Calculated properties

amorphous SiO2 with 4.1 OH/nm², bis(2,4-dimethylpentadienyl)ruthenium adsorbed on a full inhibitor layer of acetic acid (bound by AcOH + OH* → C2H3O2* + H2O; 3.4 per nm²), 1.45 nm² supercell, gas pressure 10 Pa by transition-state theory on rev-vdW-DF2//r2SCAN+rVV10 (remark: not checked against measurements; one patch of a glass that a learned potential made; the slab has a lower form; with estimated vibrations) => log10 of the equilibrium fractional coverage by the intact molecule at 250 °C, ignoring reactions -9.4